First-principles data

| formula | symmetry | case | functional | result |
|---|---|---|---|---|
| Sc3HfPd4 | R-3m | (11-20) surface, 11.6 Å film | PBEsol | density of states within about 0.2 eV of the Fermi energy 0.765 states/eV per atom |
| WB4 | P63/mmc | (10-10) surface, 10.2 Å film | MS-PBEl | density of states within about 0.2 eV of the Fermi energy 0.225 states/eV per atom |
| WMoGe4 | - | (110) film, about 9 Å thick, with V for the outermost Mo | HSE06 | density of states within about 0.2 eV of the Fermi energy 0.328 states/eV per atom; spin polarization P close to the Fermi level -16.88 %; maximum local spin moment 2.601 μ_B |
| Ni$_2$Co$_3$Si$_5$ | P4/mmm | (110)-oriented surface, 5.9 Å film | HSE06 | density of states within about 0.2 eV of the Fermi energy 0.248 states/eV per atom |
| SnRh$_2$Y$_3$ | P4/mmm | (101)-oriented surface, 9.7 Å film | mBEEF | density of states within about 0.2 eV of the Fermi energy 0.567 states/eV per atom |
| Ir$_2$SrSi$_2$ | I4/mmm | - | PBEsol | density of states within about 0.2 eV of the Fermi energy 0.280 states/eV per atom; Hill-averaged shear modulus G$_H$ 94.24 GPa; polycrystalline Young's modulus (Hill) 226.8 GPa; elastic stiffness c11 287.3 GPa; elastic stiffness c12 110.3 GPa; elastic stiffness c13 64.26 GPa |
| WYC$_2$ | Pnma | (110)-oriented surface, 7.2 Å film | r²SCAN | density of states within about 0.2 eV of the Fermi energy 0.380 states/eV per atom |
| Al$_4$ZnNi | I4$_1$/amd | (110)-oriented surface, 10.2 Å film | PBEsol | density of states within about 0.2 eV of the Fermi energy 0.425 states/eV per atom |